When the band of the C-H stretch of CH3 bonded to N (the lower in wavenumber of 2 such; 2 modes per cell) at the reacting site before the step NMe2* → MeN=CH2* + H* (earlier: NMe2 is adsorbed alone) on bare Mo(110) (1.1 nm² cell) is calculated with DFT (PBEsol) (remark: not checked against measurements), the absolute IR intensity A per cell (E-field perpendicular to the surface) is 12 km/mol.
When the band of the symmetric Si-C stretch of CH3 bonded to Si (one mode per cell) at the reacting site after the step O-H* + SiMe3(NEt2) → O-SiMe2(NEt2)* + CH4 on α-cristobalite SiO2(101) with 4.9 single silanols per nm² (1.6 nm² cell) is calculated with DFT (PBEsol) (remark: not checked against measurements; the product may have lower forms; less sure, as it couples to atoms that were held), the absolute IR intensity A per cell (E-field perpendicular to the surface) is 1.7 km/mol.
When the band of the O-H stretch of OH bonded to two Al (mixed with the O-H stretch of weakly hydrogen-bonded OH bonded to two Al; one mode per cell) at the reacting site before the step O-H* + (O)2MoF4* → (O)3MoF3* + HF (earlier: MoF6 binds at O-H and loses F as HF, then the grafted group loses F as HF to another O-H) on hydroxylated α-Al2O3(0001), with 15.3 bridging OH per nm² (1.4 nm² cell) is calculated with DFT (PBEsol) (remark: not checked against measurements; rough, from few k-points), the infrared intensity per cell, sum of the two in-plane polarizations is 16 km/mol.
When the band of the symmetric N-C stretch of CH3 bonded to N (the lower in wavenumber of 2 such; one mode per cell) at the reacting site after the step HfCp(NMe2)3 → Hf(C5H5)(NMe2)2* + NMe2* on pristine Si(100) in the p(2×2) asymmetric-dimer structure (slab model with a cell area of 1.2 nm²) is calculated with DFT (PBEsol) (remark: not checked against measurements; the product may have lower forms; rough, from few k-points), the infrared intensity per cell, sum of the two in-plane polarizations is 88 km/mol.
We ran rev-vdW-DF2 on the band of the antisymmetric Hf-N stretch of N bonded to two C and Hf (mixed with the rock of CH3 bonded to N; one mode per cell) at the reacting site after the step N-H* + Hf(NMe2)4 → N-Hf(NMe2)3* + HNMe2 on β-Si3N4(10-10) with 4.5 NH2 and 4.5 NH per nm² (1.3 nm² cell) (remark: not checked against measurements; the product may have lower forms; less sure, as it couples to atoms that were held) and found that its absolute IR intensity A per cell (E-field perpendicular to the surface) is 0.1 km/mol.
We ran rev-vdW-DF2 on the band of the bend of OH bonded to two Hf (the higher in wavenumber of 2 such; one mode per cell) at the reacting site before the step O-H* + O-MoO2Cl* → (O)2MoO2* + HCl (earlier: MoO2Cl2 binds at O-H and loses Cl as HCl) on hydroxylated (001) surface of monoclinic HfO2 with 7.6 bridging OH groups per nm² (slab model with a cell area of 1.1 nm²) (remark: not checked against measurements) and found that its absolute IR intensity A per cell (E-field perpendicular to the surface) is 0.1 km/mol.
When the band of the antisymmetric deformation of CH3 bonded to Si (6 modes per cell) at the reacting site after the step Ge-H* + SiMe3(NMe2) → Ge-SiMe3* + HNMe2 on Ge(111):H with one H on every atop site (slab model with a cell area of 1.2 nm²) is calculated with DFT (PBEsol) (remark: not checked against measurements; the product may have lower forms), the absolute IR intensity A per cell (E-field perpendicular to the surface) is 5.1 km/mol.
When the band of the bend of OH bonded to Si (mixed with the Si-O stretch of OH bonded to Si; motion of the slab's own bonds; one mode per cell) at the reacting site before the step O-H* + Hf(NMe2)4 → O-Hf(NMe2)3* + HNMe2 on Si0.5Ge0.5(100) with every dimer's Si capped by OH and its Ge by H, the OH groups on alternate sides of the row (slab model with a cell area of 1.2 nm²) is calculated with DFT (PBEsol) (remark: not checked against measurements; one random arrangement of the alloy; rough, from few k-points), the infrared intensity per cell, sum of the two in-plane polarizations is 160 km/mol.
When the band of the Mo-O stretch of O bonded to Ga and Mo (one mode per cell) at the reacting site after the step MoO2Cl2 → MoO2Cl* + Cl* on bare (10-10) facet of GaN (slab model with a cell area of 1.0 nm²) is calculated with r2SCAN+rVV10 (remark: not checked against measurements; the product may have lower forms), the absolute IR intensity A per cell (E-field perpendicular to the surface) is 2.0 km/mol.
When the band of the rock of CH3 bonded to O (2 modes per cell) at the reacting site before the step OMe* + H* → MeOH (earlier: MeOH dissociates at a bond to H) on bare Rh(111) (1.0 nm² cell) is calculated with r2SCAN+rVV10 (remark: not checked against measurements), the absolute IR intensity A per cell (E-field perpendicular to the surface) is 0.1 km/mol.
We ran DFT (PBEsol) on the band of the antisymmetric C-H stretch of CH3 bonded to three Ru (2 modes per cell) at the reacting site after the step NMe2* → NMe* + CH3* (earlier: NMe2 is adsorbed alone) on bare Ru(0001) (1.0 nm² cell) (remark: not checked against measurements; the product may have lower forms) and found that its absolute IR intensity A per cell (E-field perpendicular to the surface) is 0.1 km/mol.
When the band of the bend of OH bonded to Ga and In (mixed with the bend of OH bonded to two Zn; the 3rd highest in wavenumber of 3 such; one mode per cell) at the reacting site before the step O-H* + O-AlMe2* → (O)2AlMe* + CH4 (earlier: AlMe3 monomer binds at O-H and loses Me as CH4) on amorphous InGaZnO4 with 6.9 OH/nm² (slab model with a cell area of 1.2 nm²) is calculated with DFT (PBEsol) (remark: not checked against measurements; one small patch, and a learned potential made the glass; rough, from few k-points), the infrared intensity per cell, sum of the two in-plane polarizations is 75 km/mol.